Simulation summary

Compound; Symmetry; System; Functional; Remark; Result
additional silver atom in the amorphous AlN matrix; -; Fermi energy at midgap; DD-PBE0 on r2SCAN geometries; "not checked against measurements; a learned potential made the glass"; ground-state charge state 1 e
GaP (gallium monophosphide); F-43m, #216; lithium interstitial at the Ga-core 90-degree Shockley partial, Burgers vector 1/6⟨112⟩, line along ⟨110⟩, glide plane (111), core structure: glide set, with the double-period reconstruction, one defect per 15.4 Å of line; HSE06 on r2SCAN geometries; not checked against measurements; "ground-state charge of the core-segregated defect with E_F at the middle of the band gap 1 e; most stable charge state in the bulk with the Fermi level at mid-gap 1 e"
single Ga impurity atom in low-density glassy SiO2; -; Fermi energy at midgap; HSE06 on r2SCAN geometries; "not checked against measurements; the glass is a bond-switching model"; ground-state charge state 1 e
GaAs (gallium monoarsenide); F-43m, #216; Be_Ga substitutional defect in the Ga core of a 60° full dislocation, Burgers vector 1/2⟨110⟩, line along ⟨110⟩, glide plane (111), core structure: glide set, with a 5/7 ring and a single period, one defect per 16.0 Å of line; HSE06 on r2SCAN geometries; not checked against measurements; "ground-state charge of the core-segregated defect with E_F at the middle of the band gap -1 e; most stable charge state in the bulk with the Fermi level at mid-gap -1 e"
ZnSe (zinc monoselenide); F-43m, #216; copper on the zinc site at the undissociated screw dislocation, b = 1/2⟨110⟩, u = ⟨110⟩, minimum-energy core found, linear defect density of one per 16.0 Å; HSE06 on r2SCAN geometries; not checked against measurements; "ground-state charge of the core-segregated defect with E_F at the middle of the band gap -1 e; most stable charge state in the bulk with the Fermi level at mid-gap -1 e; charge transition level ε(+2/0) at the dislocation core, relative to the bulk VBM 0.36 eV; charge transition level ε(0/-1) at the dislocation core, relative to the bulk VBM 0.83 eV; charge transition level ε(0/-1) in the bulk, relative to the VBM 0.64 eV"
additional ruthenium atom in the amorphous Ge2As3Se5 matrix; -; Fermi energy at midgap; HSE06 on r2SCAN geometries; "not checked against measurements; a learned potential made the glass; the guest binds to a flaw of the glass in some cells"; ground-state charge state 0.00 e
additional molybdenum atom in the amorphous Y2Si2O7 matrix; -; Fermi energy at midgap; HSE06 on r2SCAN geometries; "not checked against measurements; a learned potential made the glass"; ground-state charge state 3 e
interstitial Sb in amorphous SiBCN containing 8% H; -; Fermi energy at midgap; PBEsol on r2SCAN geometries; "not checked against measurements; the glass is a bond-switching model; the guest binds to a flaw of the glass in some cells; an electronic state is unsure"; ground-state charge state 0.00 e
additional molybdenum atom in the amorphous TiSi2O6 matrix; -; Fermi energy at midgap; DD-PBE0 on r2SCAN geometries; "not checked against measurements; a learned potential made the glass; a higher charge may be more stable"; ground-state charge state 3 e
GaN (gallium mononitride); P63mc, #186; substitutional B on the Ga site at a pure-edge threading dislocation (b = a), Burgers vector 1/3⟨11-20⟩, line along [0001], glide plane (1-100), core structure: 8 ring, one defect per 10.4 Å of line; HSE06 on r2SCAN geometries; not checked against measurements; "ground-state charge of the core-segregated defect with E_F at the middle of the band gap 0.00 e; most stable charge state in the bulk with the Fermi level at mid-gap 0.00 e"
densified a-SiO2 with one extra In atom; -; Fermi energy at midgap; r2SCAN meta-GGA; "not checked against measurements; the glass is a bond-switching model"; ground-state charge state 1 e
AlAs (aluminium arsenide); F-43m, #216; As-site Si at the 30° Al-core Shockley partial, Burgers vector 1/6⟨112⟩, line along ⟨110⟩, glide plane (111), core structure: glide set, with its core atoms paired along the line, one defect per 16.1 Å of line; HSE06 on r2SCAN geometries; not checked against measurements; "ground-state charge of the core-segregated defect with E_F at the middle of the band gap 1 e; most stable charge state in the bulk with the Fermi level at mid-gap -1 e; charge transition level ε(0/-1) in the bulk, relative to the VBM 0.29 eV"
additional tantalum atom in the amorphous Si3N4 matrix; -; Fermi energy at midgap; DD-PBE0 on r2SCAN geometries; "not checked against measurements; a learned potential made the glass; the guest binds to a flaw of the glass in some cells"; ground-state charge state 1 e
Ge; Fd-3m; interstitial Ti at the Lomer edge dislocation, Burgers vector 1/2⟨110⟩, line along ⟨110⟩, glide plane (001), core structure: 5/7 ring, one defect per 16.1 Å of line; HSE06 on r2SCAN geometries; "not checked against measurements; an electronic state is unsure; the crystal between the cell's cores is strongly sheared"; "ground-state charge of the core-segregated defect, Fermi level 12% of the gap above the valence band edge 1 e; most stable charge state in the bulk with the Fermi level 12% of the way up the gap 2 e; charge transition level ε(+2/+1) in the bulk, relative to the VBM 0.18 eV"
additional rhodium atom in the amorphous Sc2O3 matrix; -; Fermi energy at midgap; HSE06 on r2SCAN geometries; "not checked against measurements; a learned potential made the glass"; ground-state charge state 1 e
extra nickel atom in amorphous SiO2 with an OH content of one group per six Si atoms; -; Fermi energy at midgap; DD-PBE0 on r2SCAN geometries; "not checked against measurements; the glass is a bond-switching model"; ground-state charge state 1 e